DFT results

At the DFT-r2SCAN level, Al₂CuV (P4/mmm) shows a basal-plane ρλ of 17.90 10⁻¹⁶ Ω m² and a ρ × λ parallel to the c axis of 14.62 10⁻¹⁶ Ω m². At the DFT (LDA) level, TlSrSCl (R3m) (on the lattice of KSrSCl) shows a theoretical energy gap of 2.2 eV. At the EAM (force field) level, Pd₅CuTi₂ (I4/mmm) (-2.4% biaxial strain in the (001) plane) shows an E_strained − E_unstrained of 6.433 meV/atom and an average in-plane stress (tensile positive) of -3.049 GPa. At the rev-vdW-DF2 level, YAl₃ (Pm-3m) (on the lattice of Mg3Y) shows a D(E) averaged from about 0.2 eV below to about 0.2 eV above EF of 0.552 states/eV per atom. According to DFT-r2SCAN, ScFe₂WN (P4/mmm) has a V/N of 13 Å3/atom. According to DFT-r2SCAN, zincblende ZnSe (F-43m) has an average lattice thermal conductivity at room temperature of 20.43 W/mK and a mean κ_lat of the monoisotopic crystal at room temperature of 21.67 W/mK. In the lab, ZnSe (F-43m) shows a thermal conductivity of 18 W/(m K) (polycrystal, CVD). At the DFT-HSE06 level, Al₂GaHf (Fmmm) shows a theoretical energy gap of 0.0 eV. According to GFN1-xTB (tight binding), Pt₂TiSe₆ (P-3m1) (remark: doubtful: it relaxed to a cell whose proportions differ from the given one's by over 8%) has a V/N of 19 Å3/atom.